Simulation summary

We ran DD-RSH-CAM with spin-orbit coupling on ordered Ga0.5Al0.5F3 (R-3, no. 148) and found that its calculated energy gap is 13.6 eV.
We ran r2SCAN+rVV10 on Mg3Se4 (P-3m1, no. 164) and found that its formation enthalpy is -1.2 eV/atom.
When MgAl2SiN4 (Pnma) is calculated with r2SCAN+rVV10, the LTC in the direction of easiest heat flow at room temperature from the phonon Boltzmann equation at the r2SCAN level is 53.81 W m-1 K-1.
We ran DFT (r2SCAN) on the LiN3Ti2 (001) surface (Cmcm, no. 63) and found that its IP is 5.0 eV.
When Hf2HgO12Sr3Zr2 (P1, no. 1) is calculated with a fit to the RPA's screening (on r2SCAN's bands), the screening wavenumber is 1.42 Å⁻¹.
We ran DFT (r2SCAN) on Cs3AgAl4O8 (Pca21) and found that its calculated energy gap is 2.7 eV.
When Fe3Sb (Pm-3n) is calculated with DFT (r2SCAN), the magnetic moment per atom is 2.0 μB/atom.
When AlB4Sc (P6/mmm, no. 191) is calculated with DFT (r2SCAN), the bulk modulus K is 200 GPa.
When the α-Si2Th (001) surface is calculated with DFT (r2SCAN), the surface energy per unit area is 0.9 J/m².
When O4TaTi (Pc, no. 7) (double counting: following, bands: r2scan, kelvin: 600, wavelength: 633) is calculated with r2SCAN+DMFT at 600 K with no U on the anions, the DMFT-calculated reflectivity R at λ = 633 nm is 15 %, the α_DMFT(λ = 633 nm) is 7.3 per μm, the photon energy at which an insulator's DMFT absorption coefficient reaches 5 μm⁻¹ is 0.8 eV and the DMFT solar absorptance of an insulating film 200 nm thick is 71 %.
When CoFe2 (P4/mmm, no. 123) is calculated with DFT (r2SCAN), the formation enthalpy is -0.2 eV/atom.
We ran DFT (r2SCAN) on the ClF3Sr (10-11) surface (P-6m2, no. 187) (remark: perhaps lowered by a distortion) and found that its surface energy per unit area is 0.3 J/m².
We ran DFT (r2SCAN) on ordered Ga0.2Al0.8As (I-4, no. 82) and found that its magnetic moment per atom is 0.0 μB/atom.
When NiS (P4_2/m, no. 84) is calculated with DFT (r2SCAN), the magnetic moment per atom is 0.0 μB/atom.
We ran DFT (r2SCAN) on Cu2MgSc (Fm-3m, no. 225) and found that its formation enthalpy is -0.2 eV/atom.
When T′-phase CuLa2O4 is calculated with r2SCAN+U, the calculated energy gap is 0.7 eV.
We ran r2SCAN+rVV10 on Ba2CdTe4 (Pc) and found that its magnetic moment per atom is 0.0 μB/atom.
When the ordered Ga2Te1.75Se1.25 (11-1) surface (Pm, no. 6) is calculated with r2SCAN+rVV10 (remark: perhaps lowered by a distortion), the surface energy per unit area is 0.5 J/m².
We ran phonons at Γ and the response to a field (r2SCAN) on O2SnZn (C2/m, no. 12) and found that its DC dielectric constant specified in the AMSET settings is 14.3 and its effective POP energy is 47 meV.
When Li2S3Ti (C2/m, no. 12) is calculated with DFT (r2SCAN), the ion-clamped dielectric constant is 9.07, the frequency of the lowest Γ-point optical mode is -33 cm-1 and the top of the phonon spectrum at Γ with the LO–TO correction applied is 415 cm-1.
We ran Boltzmann equation in the hybrid HSE06 on Zn2AlTaN4 (I-42m) (temperature: 300) and found that its direction-averaged lattice thermal conductivity κ_lat at room temperature from the HSE06 phonon BTE is 44.34 W m-1 K-1, its smallest principal value of the HSE06 BTE lattice thermal conductivity tensor at room temperature is 41.88 W m-1 K-1, its highest-to-lowest directional ratio of lattice thermal conductivity κl at room temperature obtained by solving the BTE with HSE06 is 1.09, its avg. phonon linewidth/frequency (300 K, BTE, HSE06) is 0.78 % and its κC/(κP + κC) at room temperature (phonon BTE, HSE06) is 0.31 %.
When AlCd3CuTe5 (P1, no. 1) is calculated with r2SCAN+rVV10, the bulk modulus K is 48 GPa.
We ran DFT (r2SCAN) on the (10-14) surface of CaNiAl4Ge2 (R-3m) (no spin) and found that its surface energy per unit area is 1.0 J/m².
We ran rev-vdW-DF2 on tetragonal BaC2 and found that its formation enthalpy is 0.0 eV/atom. In the lab, BaC2 (I4/mmm) shows a formation enthalpy of -74.9 kJ/mol (298.15 K).